Simulation summary

r2SCAN gives hydrogen interstitial (H_i) in amorphous Ga-Zn oxide with Ga:Zn = 1:2 (total charge -1, r(H–Ga) = 1.52 Å, r(H–Zn) = 2.23 Å, r(H···O) = 2.11 Å to the nearest O) (remark: a learned potential made the glass; this method's wavenumbers just missed their lab check) a maximum harmonic vibrational wavenumber of H of 2092 cm⁻¹ and a Q_B(H) of -0.36 e. r2SCAN+rVV10 gives an uncharged 180° domain wall in an SnS-type monolayer of SnSe (at +2% strain along the armchair axis with the other axis held, started between two rows, two walls per 10 cells) (remark: not checked against measurements; the wall may be at a saddle, and functionals differ widely) a domain-wall energy per unit length (negative when stripes are favoured) of 61.05 meV/Å, a wall width (from the steepest gradient between rows) of 5.5 Å and a maximum polar displacement within a domain as a fraction of the single-domain value of 0.99. LAK on r2SCAN geometries gives an O atom (bonded to 1 In and 3 Zn at 1.87 to 2.24 Å) in underdense amorphous InGaZnO4 of density 4.75 g/cm³ (quenched, defect-free, sample ID 3) (remark: such values missed their lab check; a learned potential made the glass) a ¹⁷O quadrupole coupling constant (C_Q) of 3.58 MHz. rev-vdW-DF2 gives CH3NC(CH3)O adsorbed on Ru(10-15) a q_Bader(ads) of -0.45 e, a ΔΦ_ads at an area of 1.35 nm² per adsorbate of -0.62 eV and a maximum harmonic vibrational wavenumber of the adsorbate of 3067 cm⁻¹. BEEF-vdW on rescaled rev-vdW-DF2 geometries gives the Rh(110) slab with a single S-for-Rh substitution at 4.0 Å depth (remark: the same calculation in rev-vdW-DF2 missed its lab check on pure metals) an E_f(S_Rh) referenced to H2S(g) − H2(g) and solid Rh of 0.90 eV and an energy of segregation from the corresponding site 5.2 Å deep to this site (negative if favorable) of -0.03 eV. PBEsol predicts that interstitial O at the Σ5 (310)[001] symmetric tilt grain boundary in CsCl-type NiAl (one solute atom per 0.78 nm²) (remark: not checked against measurements) has a most negative segregation energy from an interstitial site in bulk NiAl (negative if segregation is favoured) of -1.88 eV. vdW-DF2 gives CpH adsorbed on bare NiSi(010), in the setting Pnma, whose b is the shortest axis (not dissociated, surface concentration 0.89E14 cm-2) (remark: not checked against measurements; the thin slab distorts; the surface is metastable, as it has a lower form) an adsorption energy (negative if bound) of -1.29 eV. PBEsol + Boltzmann transport with a constant mean free path gives tetragonal Cu6TlS4 in I4/mmm, tetragonal (after r2SCAN structural relaxation) (remark: not checked against measurements) a [ρ(B) − ρ(0)]/ρ(0) (orbital, B ⊥ J, mean of three axes, Bλ = 100 T nm) of 3.0 %, a [ρ(B) − ρ(0)]/ρ(0) (orbital, B ⊥ J, mean of three axes, Bλ = 1000 T nm) of 98 %, a longitudinal Lorentz-force magnetoresistance Δρ/ρ_0 (three-axis mean, B × mean free path = 100 T nm) of 0.95 % and a longitudinal Lorentz-force magnetoresistance Δρ/ρ_0 (three-axis mean, B × mean free path = 1000 T nm) of 23 %. harmonic transition-state theory on rev-vdW-DF2 predicts that the reaction Mo(Cp)* + O* → Mo* + cyclo[CH(O)CHCHCHCH]* on Mo(321) (remark: this method missed its lab check on barriers; only an estimate, as no saddle converged) has a log₁₀(k_1/s⁻¹), forward step, per site with θ = 1 for each adsorbed reactant, T = 200 °C of -12.9, a log₁₀(k_1/s⁻¹), forward step, per site with θ = 1 for each adsorbed reactant, T = 300 °C of -8.2, a log₁₀(k_1/s⁻¹), forward step, per site with θ = 1 for each adsorbed reactant, T = 400 °C of -4.9 and a log10(k_rev/s⁻¹) at 300 °C, per site at unit coverages of 7.9. PBEsol gives Cu(100) under 3% of biaxial compression a work function φ of 4.73 eV. LDA gives 3L-MoS2 with AbA/CaC/AbA stacking order (stacking read from the bottom up, capitals denote anions, doped in a symmetric double-gate geometry, carrier temperature 300 K, ions clamped, steps taken as upper minus lower vacuum after extrapolating each to halfway between the outermost atomic planes) (remark: the same calculation in r2SCAN+rVV10 missed its lab check) a ΔV at n_e = 3×10¹³ cm⁻² of 0.0 mV. r2SCAN predicts that an H atom (of a hydroxyl; nearest O at 1.008 and 1.60 Å; its O has Ga at 2.11 Å (which has 6 O), In at 2.18 Å (6 O), In at 2.51 Å (6 O)) at interstitial H (charge +1; as a hydroxyl; nearest metals Ga at 2.5 Å, In at 2.5 Å, In at 2.6 Å, Ga at 2.7 Å and In at 2.8 Å) in In-Ga-Zn oxide (amorphous, 4:2:3 metal atomic ratio) (remark: such values missed their lab check, which had only other elements; a learned potential made the glass) has a ²H C_Q of 0.173 MHz and an electric field gradient asymmetry parameter of 0.08. r2SCAN+rVV10 predicts that ClF3 adsorption on clean P4_2/mnm TiO2(110) (not dissociated, surface concentration 0.87E14 cm-2) (remark: not checked against measurements; depends on the slab's thickness; at best metastable, as a reacted form is lower in r2SCAN+rVV10) has an adsorption energy (negative if bound) of -0.93 eV. r2SCAN gives an O atom (bonded to 3 In and 1 Zn; 3.17 Å from the defect) at an O vacancy holding two H (charge +2; as one H on metal and a hydroxyl; the missing O was bonded to 3 In and 1 Zn; nearest metals In at 2.1 Å, In at 2.1 Å, In at 2.6 Å, Zn at 2.7 Å and In at 3.6 Å) in In-Ga-Zn oxide (amorphous, 5:1:3 metal atomic ratio) (remark: not checked against measurements; a learned potential made the glass; includes a lasting rearrangement of the glass; without the cell's charged background, about 0.2 eV higher per unit of positive charge; with the core hole its sign may differ) an O 1s binding energy shift without final-state effects, relative to the O average in the defect-free film of 0.43 eV and an O 1s binding energy shift without final-state effects, relative to the same atom in the absence of the defect of 0.02 eV. DD-PBE0 on HSE06 geometries gives B on Si's site next to interstitial F in alpha-quartz SiO2 in P3221 (charge -1, spin 1/2, about C1 symmetry, nucleus: Si with 1 F at 1.64 Å and 4 O at 1.64 to 1.85 Å, 1.66 Å from the atom with the most spin) (remark: the isotropic part lacks core polarization) a Si-29 contact hyperfine constant of 70.4 MHz and a silicon-29 dipolar hyperfine coupling constant (A∥ − A_iso)/2 of -2.50 MHz. PBEsol on HSE06 geometries gives Ge_Ga–V_Ga in α-gallium nitride (charge -1, spin 1/2, about Cs symmetry, nucleus: Ga with 4 N at 1.92 to 1.98 Å, 1.92 Å from the atom with the most spin, mean of 2 alike) (remark: the isotropic part lacks core polarization) a gallium-69 contact hyperfine constant of -71.4 MHz and an axial hyperfine coupling constant b of ⁶⁹Ga (with A∥ = a + 2b) of 1.10 MHz. HSE06 on r2SCAN+rVV10 geometries gives vacancy-compensated Sr-doped Pca2₁ HfO2, Sr on 3.12% of cation sites and vacancies on 1.56% of O sites ((001) film, -1% biaxial strain, Hf31SrO63 SQS cell, homogeneous polarization switching via the tetragonal phase) (remark: the tetragonal structure is distorted) a computed energy band gap (at the transition state) of 5.91 eV. ωB97M-V//ωB97X-D3(BJ) predicts that the gas-phase addition RuO4 + HI → RuO3(OH)I (remark: not checked against measurements; a species has a lower, rearranged form) has an enthalpy of reaction at 298 K of 68.4 kJ mol⁻¹, a ΔG of reaction at 100 °C and 1 bar of 111.2 kJ mol⁻¹, a ΔG of reaction at 200 °C and 1 bar of 122.8 kJ mol⁻¹, a ΔG of reaction at 300 °C and 1 bar of 134.3 kJ mol⁻¹ and a ΔG of reaction at 400 °C and 1 bar of 145.7 kJ mol⁻¹. r2SCAN gives a Zn atom (neighbours O at 1.89, 1.97 and 2.02 Å; nearest metal Ga at 2.78 Å; 1.72 Å from the defect) at an O vacancy (charge +1; the missing O was bonded to 1 Ga and 2 Zn; nearest metals Zn at 1.7 Å, Ga at 1.9 Å, Zn at 2.1 Å, Ga at 3.1 Å and Ga at 3.4 Å) in amorphous Ga-Zn oxide (Ga:Zn = 1:1) (remark: not checked against measurements; a learned potential made the glass; the isotropic part lacks core polarization; this form is never the stable one in HSE06) an isotropic ⁶⁷Zn hyperfine coupling constant of 147 MHz, a principal ⁶⁷Zn HFCC (smallest in magnitude) of 134 MHz, a ⁶⁷Zn hyperfine coupling A_yy (intermediate-magnitude principal value) of 138 MHz and a ⁶⁷Zn hyperfine coupling A_zz (largest-magnitude principal value) of 169 MHz. HISS gives the point defect Ag_i in monoclinic hafnia (total spin moment of 1 μB in the 0 charge state and 0 μB in the -1 charge state) (remark: one charge is never the lowest (negative U)) a mass-weighted displacement ΔQ between charge states 0 and -1 of 6.06 amu^½ Å and a maximum displacement of any atom between the q = 0 and q = -1 geometries of 0.65 Å. a collision-limit estimate on ωB97M(2)//PBE0-D3(BJ) predicts that the gas-phase reaction GeH3I → GeH3 + I (remark: not checked against measurements) has a log10 of the upper-bound first-order rate constant (s⁻¹) in the high-pressure limit at 200 °C of -14.3, a log10 of the upper-bound first-order rate constant (s⁻¹) in the high-pressure limit at 300 °C of -9.0 and a log10 of the upper-bound first-order rate constant (s⁻¹) in the high-pressure limit at 400 °C of -5.3. HSE06 gives Al0.75Sc0.25N (wurtzite), Mg content 4.17% and Hf content 4.17% of cation sites (zero pressure, one Al32Sc12Hf2Mg2N48 SQS) (remark: the same calculation in r2SCAN+rVV10 missed its lab check) an ε_xx^∞ (x ⊥ c) of 4.70 and an out-of-plane optical dielectric constant (parallel to c) of 4.92. LDA gives monoclinic (P21/c) ZrO2 with Ti on 6.25% of the cation sites (clamped to the polar phase's (001) plane at -3% biaxial strain, in its own lowest orientation, one quasi-random Zr30Ti2O64 cell) (remark: not checked against measurements) a shortest lattice parameter of the pseudocubic cell of 4.845 Å, an intermediate pseudocubic lattice parameter of 5.045 Å and a long-axis lattice parameter of the pseudocubic cell of 5.346 Å. r2SCAN+rVV10 predicts that a free-standing (010) film of 10 cation layers cut from β (C2/m) Ga2O3 (indexed on a 12.2 × 3.0 × 5.8 Å cell, with 3 × (O replaced by NH) on each face per 69 Å² cell) (remark: not checked against measurements) has a γ_surf (mean of both faces, relative to the crystal and free NH3 and H2O at 0 K) of 2.10 J m-2, an energy relative to the bulk β (C2/m) phase and free NH3 and H2O at 0 K of 452.3 meV per cation and a reaction energy relative to the bare film per O replaced by NH, with NH3 consumed and H2O released (negative if favorable) of 0.454 eV.